Simulation summary

dissociative (e,2e) ionization of gas-phase Co(SiCl3)(CO)4 to SiCl3⁺ and neutral Co(CO)4; B2GP-PLYP-D3(BJ)//ωB97X-D3(BJ) (remark: not checked against measurements; the double hybrid and the other functionals disagree; spin-contaminated); thermochemical reaction threshold ΔE(0 K): 12.21 eV
gas-phase reaction In(NMe2)3 + H2O → In(NMe2)2(OH) + HNMe2; PBE0-D3(BJ) (remark: not checked against measurements; the saddle lies below the separated products; the reactants first form a complex; the barrier from the reactants' complex may be much higher); ΔH^‡ at 298 K for one step, referenced to isolated reactants: -49.7 kJ mol⁻¹; entropy of activation at 298 K and 1 bar (elementary step, from separated reactants): -157 J/(mol K)
antipolar orthorhombic (Pbca) Hf0.5Zr0.5O2 doped with 6.25 cat.% Si, coherent with the (001) plane of the polar phase at -2% biaxial strain, in its own most stable orientation, one SQS supercell (Hf15Zr15Si2O64); DFT-PBEsol (remark: not checked against measurements); smallest of the three pseudocubic lattice parameters: 4.918 Å; pseudocubic lattice parameter bpc, with apc ≤ bpc ≤ cpc: 5.089 Å; longest pseudocubic lattice parameter: 5.177 Å
ZrAl3 (I4/mmm), (110) surface, outer planes as cut: Al4/Al2Zr2/Al4/Al2Zr2 at depths of 0.0/1.4/2.8/4.3 Å, axes: 4.0 × 4.0 × 17.3 Å; rev-vdW-DF2 (remark: not checked against measurements); work function φ: 4.23 eV [experimental value: ZrAl3 (phase not stated): work function = 3.31 eV (1400 K, approximate)]
reaction Al(CH3CH(CH2)CH3)3(g) + Co(Me-amd)2(g) → CoAl(s) + CH3CH(CH3)CH3(g) + 2 CH3C(CH2)CH3(g) + 1/4 CH3CCH(g) + 13/4 CH3CN(g) + 3/4 HCN(g) + 15/4 H2(g), Me-amd: N,N'-dimethylacetamidinate; ωB97M-V with measured sublimation enthalpies and rev-vdW-DF2's formation energy of the solid (remark: this method missed its lab check); reaction enthalpy at 298 K: 2.41 eV
amorphous HfO2 with 6.7 OH per nm², reaction OH* + ethanedithiol → C2H5S2* + H2O (ethanedithiol = 1,2-ethanedithiol), 1.19 nm² cell, gas at 10 Pa; transition-state theory on optB88-vdW//r2SCAN+rVV10 (remark: r2SCAN+rVV10 missed its lab check on sticking probabilities; a lower path may exist; one patch of a glass that a learned potential made); Arrhenius activation energy Ea with the adsorbed state as initial state, T = 250 °C: 0.54 eV; base-10 logarithm of the unimolecular rate constant from the adsorbed state in s⁻¹ at 250 °C: 7.3; log10 of the reaction probability at 250 °C: -0.5
amorphous In-Ga-Zn oxide (In:Ga:Zn = 1:1:4), Ga atom (bonded to 4 O at 1.79 to 1.90 Å), defect-free, quenched sample 4; LAK on r2SCAN geometries (remark: such values missed their lab check; a learned potential made the glass; the sign means little, as η is near 1); nuclear quadrupole coupling constant C_Q of ⁷¹Ga: 14.4 MHz
amorphous Si46N32C26H28 (SiCN:H, [H] = 21 at.%), reaction Si-C + HF → Si-F + H-C of one molecule with one Si-C bond, minimum from a search over such bonds; rev-vdW-DF2 on r2SCAN+rVV10 geometries (remark: the same calculation in r2SCAN+rVV10 missed its lab check on reaction energies; the glass is a bond-switching model; this glass's gap and easiest reactions may be those of defects); reaction energy relative to the gas-phase molecule and the pristine glass (negative = exothermic): -2.10 eV